Calculated properties

HISS predicts that TiW2Mo2C5 (P3m1) has a total magnetic moment per atom of 0.05 μB/atom.
r2SCAN-L predicts that Ti2MoAu (Fm-3m) has a volume per atom of 16.2 A^3/atom.